DFT results

CsKLi$_2$Sn$_2$S$_4$ (space group Cm, monoclinic) by r²SCAN+D3(BJ)-ATM (remark: doubtful: it includes the strain energy of another functional's geometry) -> ΔH$_{mix}$ relative to KLiSnS$_2$ (C2/m) and CsLiSnS$_2$ (C2/m) 12.73 meV/atom